First-principles data

RbCu4S3 in P4/mmm; DFT (LDA); volume 16.5 Å³ per atom
ordered Ti0.5Zr0.5Cu in P4mm; DFT-HSE06; lowest optical phonon at the zone centre (negative if imaginary) 153.6 cm⁻¹